Simulation summary

According to DFT-PBE, Fe<sub>2</sub>CuNi<sub>5</sub> (space group Pmmm) ((001) biaxial strain, ε = +0.5%) has a volume of 11.3 Å³ per atom.

According to DFT (LDA), cubic titanium carbide (remark: without LO-TO splitting) has a top optical phonon of 553 cm⁻¹.

According to DFT-PBE, MgHgZn<sub>2</sub>S<sub>4</sub> (space group P3m1) (remark: doubtful) has a mean electronic relative permittivity of 6.170 and a long-wavelength refractive index (mean over directions) of 2.484.

At the rev-vdW-DF2 level, Mn2Sb2Te5 (space group P-3m1) (+3% shear strain between [1-100] and [0001]) shows a density of states within about 0.2 eV of the Fermi level of 0.282 states/eV per atom, a spin polarisation near the Fermi level of 12.58 %, a largest spin moment on one atom of 4.125 μB, an energy relative to the unstrained cell of 2.120 meV/atom and a shear stress of 0.807 GPa.

According to PET-OMAD-S+D3(BJ) (machine-learned potential), Ga<sub>2</sub>SeS (space group P3m1) (P3m1 site ordering, fraction of unlike pairs = 0%) has a volume of 21.5 Å³ per atom.

According to LAK, Ga<sub>3</sub>AsSb<sub>2</sub> (space group I-4m2) (biaxially strained by +3% in the (001) plane, cell otherwise fixed) (remark: doubtful) has an energy relative to the unstrained cell of 19.41 meV/atom.

According to DFT-PBE, Fe<sub>3</sub>NiC<sub>4</sub> (space group Cm) has a density of states within about 0.2 eV of the Fermi level of 0.587 states/eV per atom, a spin polarisation near the Fermi level of -23.76 % and a largest spin moment on one atom of 1.948 μB.

At the rVV10 level, Zn<sub>2</sub>SSe (space group P3m1) ((0001) biaxial strain, ε = +1%) shows a calculated smallest direct gap of 1.189 eV.

According to PET-OMAD-S (machine-learned potential), NaZn<sub>2</sub> (space group P6/mmm) has an elastic constant C44 of 16.03 GPa, a Poisson's ratio (Hill average) of 0.253, a longitudinal speed of sound in a polycrystal of 3.544 km/s, a transverse speed of sound in a polycrystal of 2.039 km/s and an elastic Debye temperature of 257.9 K.

At the DFT-PBEsol level, Ru4GeSi3 (space group R3) (-1.5% biaxial strain in the (0001) plane) shows a volume of 12.9 Å³ per atom.

At the PBE+D3(BJ) level, CrVS4 (space group P-6m2) (-1.5% biaxial strain in the (0001) plane) shows a strain normal to the (0001) plane of 0.631 %.

According to DFT-r2SCAN, Cd<sub>2</sub>SeS (space group P-4m2) (uniaxial [100] strain of +2%) has a calculated smallest direct gap of 1.224 eV.

At the PBE+U level, Mn<sub>4</sub>Sn<sub>2</sub>O<sub>9</sub>F<sub>2</sub> (space group C2/m) shows a lattice constant a of 14.23 Å, a lattice constant b of 3.821 Å, a lattice constant c of 10.18 Å and a β of the conventional cell of 133.1 °.

At the DFT-PBE level, AgSn<sub>2</sub> (space group P6/mmm) (external pressure of 2 GPa) shows a volume of 24.0 Å³ per atom.

According to DFT-HSE06, AlIn3N4 (space group P-43m) has a calculated smallest direct gap of 1.507 eV.

At the DFT-PBEsol level, Al<sub>5</sub>N<sub>4</sub>As (space group I-4) shows an elastic Debye temperature of 703.5 K.